Formula	Case	Theory	Remark	Quadrupole coupling C_Q of ⁷¹Ga [MHz]
melt-quenched amorphous InGaZnO4 (quench rate 3 K/ps)	Ga atom (bonded to 4 O; 2.71 Å from the defect) at interstitial H (charge -1; as H on metal; nearest metals Zn at 1.5 Å, Ga at 2.5 Å, Ga at 2.7 Å, In at 2.9 Å and Ga at 3.0 Å)	HSE06 on r2SCAN geometries	such values missed their lab check; a learned potential made the glass; usually not the lowest form at this charge; includes a lasting rearrangement of the glass	11.5